Within r2SCAN+U, Ba₃CrO₅ [I4/mcm, tetragonal] is found to have a formation energy of -2.80 eV per atom. Within Boltzmann equation in PET-MAD, on a structure that the potential relaxed and DFT didn't, SrZn₂P₂ [P-3m1, trigonal] (temperature: 300, grain: 20) is found to have a share of the lattice thermal conductivity that is tunnelling between modes at 300 K by the Boltzmann equation in a learned potential of 1.30 %, a share of the heat-carrying phonons' scattering that is by four-phonon collisions at 300 K by the Boltzmann equation in a learned potential of 13.2 %, a free path beyond which half of the heat is carried at 300 K by the Boltzmann equation in a learned potential of 49.4 nm, a lattice thermal conductivity along a at 300 K by the Boltzmann equation in a learned potential of 9.78 W/(m K), a lattice thermal conductivity along b at 300 K by the Boltzmann equation in a learned potential of 9.78 W/(m K) and a lattice thermal conductivity along c at 300 K by the Boltzmann equation in a learned potential of 7.51 W/(m K). Within r2SCAN+rVV10, Zn₃In₂Te₆ [C2, monoclinic] is found to have a bulk modulus of 38 GPa. Sc₂Mg₃Os [P4/mmm, tetragonal] was studied in Ziman's formula (on r2SCAN's electron-phonon coupling, with PBEsol's spin-orbit correction), where its rise of the phonon-limited resistivity with temperature at 300 K in r2SCAN, with any correction for spin-orbit coupling equals 0.376 % per K. Within r2SCAN+rVV10, Mn₄H₇ [P-43m, cubic] is found to have a magnetic moment of 1.17 μB per atom. La₄ZnTe₃ [Cmmm, orthorhombic] was studied in r2SCAN, where its calculated band gap equals 0.00 eV. ordered Sc₀.₂₅Al₀.₇₅N [Amm2, orthorhombic] was studied in r2SCAN, where its volume equals 11.4 Å³ per atom. Within r2SCAN+rVV10, Ba₅In₄Sb₆ [Pmmn, orthorhombic] is found to have a calculated band gap of 0.56 eV.